Calculated properties

crystal & symmetry & method & Js [T] & spin polarisation at the Fermi level [%] \\
\hline
SrCoGa & C2/m & DFT (r2SCAN) & 0.22 & -15 \\
CaAg2RhF8 & P2/m & DFT (r2SCAN) & 0.070 & -99 \\
La6Co3Zn & P21/m & DFT (r2SCAN) & 0.039 & -3 \\
La8Sb3P3 & C2 & r2SCAN+rVV10 & 0.017 & -5 \\
V8Mn2Fe & C2/m & DFT (r2SCAN) & 0.027 & 4 \\
RbPdNp2Se4 & Cmcm & r2SCAN+rVV10 & 0.38 & 54 \\
Cr2TaTe6 & C2/m & r2SCAN+rVV10 & 0.26 & 11 \\
FeNi6Pt2 & C2/m & DFT (r2SCAN) & 0.89 & -64 \\